DFT results

| Compound | Space group | System | Theory | Remark | Result |
|---|---|---|---|---|---|
| ZnRhLa | Pnma, no. 62 | - | r2SCAN+rVV10 | - | G 26 GPa; elastic modulus (E) 71 GPa |
| Rh4LaGe6 | I-42m, no. 121 | - | r2SCAN | - | formation enthalpy -0.62 eV atom⁻¹ |
| Mo2W5V4 | C2/m, no. 12 | - | r2SCAN | - | bulk modulus 265 GPa |
| cubic double perovskite WMgBa2O6 | - | - | HSE06 | - | theoretical smallest direct band-gap energy Eg,dir 4.47 eV; theoretical SOC-corrected band gap 4.40 eV; density ρ 7.23 g/cc; energy above the lowest-energy combination of other phases -44 meV per atom |
| Hf2Ga3Al | Cmmm | - | r2SCAN | - | G 72 GPa; elastic modulus (E) 179 GPa |
| Co8Cu | I4/mmm | - | r2SCAN | - | largest atom-resolved magnetic moment 1.95 Bohr magnetons; saturation magnetization 1.75 T; spin polarization ratio at the Fermi energy (absolute value) 60 %; energy advantage of parallel spin alignment over the best alternative arrangement 225 meV per magnetic atom |
| AgGaSnTe4 | I-4 | neutral Te vacancy | r2SCAN+rVV10 | - | change in total cell magnetization due to one vacancy 0.00 Bohr magnetons |
| Ti3SbN | Cmcm, no. 63 | - | r2SCAN | - | V/N 14.8 Å^3/atom |
| PdNi7Mg24O32 | Pm-3m, no. 221 | - | r2SCAN+U | - | bulk modulus 177 GPa |
| Fe2HgO4 | Fd-3m, no. 227 | - | r2SCAN+U+rVV10 | - | V/N 12.1 Å^3/atom |
| VMo5B4 | P4/m | - | r2SCAN | −2.02 eV on another face | ΔE_F* (r2SCAN) -1.762 eV |
| MoZn5 | Cmmm | (151) surface | r2SCAN | - | surface energy per unit area 1.32 J/m^2 |
| FeIn8P7F48 | P1, no. 1 | - | r2SCAN | - | G 4 GPa; elastic modulus (E) 11 GPa |
| Pd4Rb3F12 | Im-3m, no. 229 | - | HSE06 | - | theoretical bandgap 0.00 eV |
| Ba3PbTa2O9 | P-3m1 | - | r2SCAN | - | density ρ 7.86 g/cc; energy above the lowest-energy combination of other phases 50 meV per atom; cohesion energy 6.33 eV atom⁻¹ |
| LuLiS2 | R-3m, no. 166 | (0001) slab, against: Si | band alignment (HSE06, as a correction to r2SCAN+rVV10) | - | HSE06 electron injection barrier from Si 2.29 eV; energy barrier for hole transfer from silicon calculated with the HSE06 hybrid functional -0.49 eV; HSE06 carrier barrier min(ΔEc, ΔEv) from Si -0.49 eV |